Calculated properties

CaAuSb in P63mc was studied in EV93, where its density of states within about 0.2 eV of the Fermi level equals 0.040 states/eV per atom.

Ga2Ge in C2/m was studied in LDA (VWN) (remark: doubtful: the cells may differ in a second way, such as a distortion that only some of them made, so their differences needn't come from the stated change), where its density of states within about 0.2 eV of the Fermi level equals 0.417 states/eV per atom and its mean Fermi velocity equals 11.79 10⁵ m/s.

ReTe2 in P-6m2 was studied in LDA, where its density of states within about 0.2 eV of the Fermi level equals 0.777 states/eV per atom.

MgTaCo2 in P4/mmm, no. 123 (-0.8% biaxial strain in the (001) plane) was studied in MS-B86bl, where its density of states within about 0.2 eV of the Fermi level equals 0.504 states/eV per atom, its mean Fermi velocity equals 3.777 10⁵ m/s, its spin polarisation near the Fermi level equals 46.33 % and its largest spin moment on one atom equals 0.911 μB.

Within HSE06, MgTi2Cu3 in P4/mmm, no. 123 (on the lattice of MgTi2Pd3) is found to have a density of states within about 0.2 eV of the Fermi level of 0.551 states/eV per atom, a spin polarisation near the Fermi level of 15.68 % and a largest spin moment on one atom of 1.068 μB.

Nb2VMn3 in P4/mmm (+3% biaxial strain in the (110) plane, other dimensions held) was studied in r2SCAN+rVV10, where its density of states within about 0.2 eV of the Fermi level equals 0.293 states/eV per atom, its energy relative to the unstrained cell equals 38.22 meV/atom and its mean in-plane stress, positive in tension equals 14.32 GPa.

AuAg3 in P-6m2, no. 187 was studied in r2SCAN, where its density of states within about 0.2 eV of the Fermi level equals 0.277 states/eV per atom, its mean Fermi velocity equals 13.22 10⁵ m/s, its Drude plasma energy (mean over directions) equals 8.781 eV, its Drude plasma energy (in the basal plane) equals 9.158 eV, its Drude plasma energy (along c) equals 7.974 eV and its resistivity times mean free path, ρλ (mean over directions) equals 8.909 10⁻¹⁶ Ω m².

Within HISS+SOC, HfTiTe4 in P2/m (at 6 GPa) is found to have a density of states within about 0.2 eV of the Fermi level of 0.198 states/eV per atom.